Calculated properties

formula; space group; method; incompressibility [GPa]
TiNbCN; P4/mmm; PET-MAD-S 1.6 (machine-learned potential); 253